Compound	System	Method	Remark	Result
amorphous HfO2 with 6.7 OH per nm²	reaction InCp → In* + C5H5* (InCp = (cyclopentadienyl)indium), 1.19 nm² cell	ωB97M-V//r2SCAN+rVV10	not checked against measurements; one patch of a glass that a learned potential made	final-state energy with products adsorbed, relative to reactants at infinite separation -0.44 eV
disordered RuO2 layer on Ru(0001), with 3.8 OH per nm² (a model of ruthenium's native oxide)	reaction C2H3O2* → C2H3O* + O* at a full inhibitor layer of acetic acid (bound by AcOH + OH* → C2H3O2* + H2O; 3.8 per nm²), 1.57 nm² cell	RPBE//r2SCAN+rVV10	r2SCAN+rVV10 missed its lab check on layers' densities and losses; its electronic state is in doubt; one patch of a glass that a learned potential made; the products may lie far above their lowest places	ΔE_rxn to the adsorbed products 1.83 eV
(101)-oriented α-cristobalite SiO2 capped with 4.9 NH2 per nm² of surface	reaction N-H* + RuCp2 → N-Ru(C5H5)* + CpH (RuCp2 = bis(cyclopentadienyl)ruthenium), 1.63 nm² cell	rev-vdW-DF2//r2SCAN+rVV10	not checked against measurements; the slab has a lower form; the surface is metastable, as it has a lower form	final-state energy with products adsorbed, relative to reactants at infinite separation 1.05 eV; overall energy change of reaction from isolated reactants to isolated products 2.22 eV; energy of desorption of the volatile product 1.17 eV
clean Cu(111) surface	reaction Hf(NMe2)4 → C8H23HfN4* + H* (by C-H scission; Hf(NMe2)4 = tetrakis(dimethylamido)hafnium) at a full inhibitor layer of 1,3-diisopropylimidazol-2-ylidene (bound by IiPr → IiPr*; 1.3 per nm²), less one molecule per cell,, 1.48 nm² cell	optB88-vdW//r2SCAN+rVV10	not checked against measurements; no path to this product was searched	final-state energy with products adsorbed, relative to reactants at infinite separation -0.78 eV